DFT results

formula	system	functional	remark	oxygen-17 quadrupolar coupling C_Q [MHz]
InGaZnO₄ in the amorphous phase	O atom (bonded to 1 In, 1 Ga and 2 Zn; 3.25 Å from the defect) at interstitial H (charge -1; as a hydroxyl; nearest metals In at 2.5 Å, Ga at 2.6 Å, Ga at 2.7 Å, In at 2.8 Å and Ga at 2.9 Å)	HSE06 on r²SCAN geometries	such values missed their lab check; a learned potential made the glass; metals trap two of the electrons, and in HSE06 such forms are almost never as stable as charge +1	2.54